At the r2SCAN+U level, monoclinic Au5BiNi2O12 [Cm, monoclinic] (remark: the magnetic order is undecided) shows a largest atomic moment of 1.67 μB, a magnetisation of 0.07 T and a lead of parallel spins over the best other order of 0.0 meV per magnetic atom.
According to r2SCAN, the monoclinic Ba2CsO8TlV2(101) surface [P2_1, monoclinic] has a surface energy of 0.34 J/m2.
At the PBEsol, from the optical spectrum level, tetragonal N4Nb2Ta [I4/mmm, tetragonal] (wavelength: 633, thickness: 10) shows a plasma energy of the free electrons of 6.44 eV.
At the HSE06 level, hexagonal ordered RbCuSe0.5S0.5 [P-6m2, hexagonal] shows a calculated band gap of 1.24 eV.
According to Boltzmann equation in r2SCAN, LiNd2HO3 [Immm] has a share of the lattice thermal conductivity that is tunnelling between modes at 300 K by the Boltzmann equation in r2SCAN of 7.00 %, a ratio of the best direction's lattice thermal conductivity to the worst's at 300 K by the Boltzmann equation in r2SCAN of 1.14, a lattice thermal conductivity in its worst direction at 300 K by the Boltzmann equation in r2SCAN of 5.13 W/(m K), a mean width of the phonons, as a share of their frequency, in r2SCAN at 300 K of 7.6 % and a mean lattice thermal conductivity in r2SCAN at 300 K of 5.45 W/(m K).
At the HSE06 level, cubic Al3In2Nd3O12 [Ia-3d, cubic] (remark: 4f levels left out) shows a calculated least direct gap of 5.19 eV.
According to r2SCAN+rVV10, the (021) surface of Ga2Te3 [Cc] has a surface energy of 0.49 J/m2.
At the r2SCAN level, tetragonal Li2O6Ti3 [I4_1/amd, tetragonal] shows a density of 4.13 g/cm³, an energy above competing phases of 15 meV/atom, a cohesive energy of 6.12 eV/atom and a states at Fermi level of 0.23 per eV per atom.
According to r2SCAN+rVV10, rhombohedral ordered SnTe0.6Se0.2S0.2 [R3m, rhombohedral] has a formation energy of -0.34 eV/atom.
According to r2SCAN, Ba4Ga10Sn13 [I-43m] has a formation energy of -0.36 eV/atom.
At the r2SCAN level, Na4Ba3Ge2N6 [C2/m] shows a volume of 16.6 Å³/atom.
According to r2SCAN+U, orthorhombic MgNb2O4 [Pnnm, orthorhombic] has a density of 5.83 g/cm³.
According to r2SCAN, orthorhombic Ni3Si2 [Pmmn, orthorhombic] has a volume of 11.4 Å³/atom.
At the r2SCANh level, orthorhombic cadmium metatantalate [Pmn2_1, orthorhombic] shows a calculated least direct gap of 4.15 eV, a calculated band gap with spin-orbit coupling of 4.03 eV, a density of 8.31 g/cm³ and an energy above competing phases of 48 meV/atom.
According to r2SCAN, tetragonal Au2Be2Cu4Te3 [P-4m2, tetragonal] has a net magnetic moment of 0.00 μB/atom.
At the r2SCAN level, rhombohedral CN4NbTi4 [R3m, rhombohedral] shows a net magnetic moment of 0.00 μB/atom.
At the Boltzmann equation in PET-MAD, on a structure that the potential relaxed and DFT didn't level, rhombohedral As2GaGe3K [R3m, rhombohedral] (temperature: 300) shows a share of the lattice thermal conductivity that is tunnelling between modes at 300 K by the Boltzmann equation in a learned potential of 2.09 %, a share of the heat-carrying phonons' scattering that is by four-phonon collisions at 300 K by the Boltzmann equation in a learned potential of 10.8 %, a free path beyond which half of the heat is carried at 300 K by the Boltzmann equation in a learned potential of 23.7 nm, a lattice thermal conductivity along a at 300 K by the Boltzmann equation in a learned potential of 6.71 W/(m K), a lattice thermal conductivity along b at 300 K by the Boltzmann equation in a learned potential of 6.71 W/(m K) and a lattice thermal conductivity along c at 300 K by the Boltzmann equation in a learned potential of 2.04 W/(m K).
According to r2SCANh, monoclinic bismuth trioxide [C2/c, monoclinic] has a calculated least direct gap of 3.80 eV and a density of 9.11 g/cm³. When Bi2O3 (α, P21/c) is measured, the density is 9.2 g/cm³ (directly measured density). When Bi2O3 (β, tetragonal, P-421c) is measured, the band gap is 2.58 eV.
At the r2SCAN level, the orthorhombic B4TaY(010) surface [Pbam, orthorhombic] shows a work function of 4.35 eV.
At the Eliashberg theory (on r2SCAN's linear response, with PBEsol's spin-orbit correction) level, Y2AuC2 [I4/mmm] (spin-orbit: if heavy) shows a coherence length without defects in r2SCAN, with any correction for spin-orbit coupling of 1373 nm and a product of λ and the phonons' mean square energy in r2SCAN, with any correction for spin-orbit coupling of 694 meV².
According to HSE06, BeCl2 [P42/nmc] has a calculated least direct gap of 7.06 eV.
According to r2SCAN, wurtzite AlP [P63mc] has a shear modulus of 50 GPa and a Young's modulus of 126 GPa.
According to Boltzmann equation in PET-MAD, on a structure that the potential relaxed and DFT didn't, Mg3SnAs2Se2 [P-4m2] (temperature: 300) has a mean lattice thermal conductivity at 300 K by the Boltzmann equation in a learned potential of 14.83 W/(m K), a lattice thermal conductivity in its best direction at 300 K by the Boltzmann equation in a learned potential of 17.32 W/(m K), a lattice thermal conductivity in its worst direction at 300 K by the Boltzmann equation in a learned potential of 9.86 W/(m K), a ratio of the best direction's lattice thermal conductivity to the worst's at 300 K by the Boltzmann equation in a learned potential of 1.76, a mean lattice thermal conductivity with one isotope of each element at 300 K by the Boltzmann equation in a learned potential of 15.73 W/(m K) and a mean width of the phonons, as a share of their frequency, at 300 K by the Boltzmann equation in a learned potential of 0.62 %.
At the r2SCAN level, the monoclinic ordered CuGa0.5Al0.5O2(111) surface [C2/m, monoclinic] shows a surface energy of 0.95 J/m2.
At the r2SCAN+U level, orthorhombic AgCu2O6Sr3 [Cmcm, orthorhombic] shows a density of 5.55 g/cm³ and an energy above competing phases of 41 meV/atom.
At the r2SCAN level, the tetragonal As3Cu2Mn3(112) surface [I4/mmm, tetragonal] shows a work function of 4.50 eV.
At the rev-vdW-DF2 level, cubic Bi2Nb3Te5 [I-43m, cubic] shows a formation energy of -0.33 eV/atom.
According to HSE06, tetragonal GeHgK2Te4 [I-42m, tetragonal] (temperature: 300) has a lattice thermal conductivity in its best direction at 300 K by the Boltzmann equation in HSE06 of 1.04 W/(m K), a mean lattice thermal conductivity with one isotope of each element at 300 K by the Boltzmann equation in HSE06 of 0.58 W/(m K), a share of the heat-carrying phonons' scattering that is by four-phonon collisions at 300 K by the Boltzmann equation in HSE06 of 18.2 %, a free path beyond which half of the heat is carried at 300 K by the Boltzmann equation in HSE06 of 10.0 nm, a lattice thermal conductivity along a at 300 K by the Boltzmann equation in HSE06 of 0.35 W/(m K) and a lattice thermal conductivity along b at 300 K by the Boltzmann equation in HSE06 of 0.35 W/(m K).
At the HSE06 level, orthorhombic Be2O3Zn [Imm2, orthorhombic] (temperature: 300) shows a lattice thermal conductivity along c at 300 K by the Boltzmann equation in HSE06 of 36.50 W/(m K).
According to r2SCAN+rVV10, cubic nitrogen(III) fluoride [I23, cubic] has a calculated band gap of 7.31 eV.
At the r2SCAN level, orthorhombic ordered Zr0.5Ti0.5 [Amm2, orthorhombic] shows a density of 5.66 g/cm³, an energy above competing phases of 45 meV/atom, a cohesive energy of 5.14 eV/atom and a states at Fermi level of 0.82 per eV per atom.
At the r2SCAN level, HgInO2 [R-3m] shows a net magnetic moment of 0.00 μB/atom.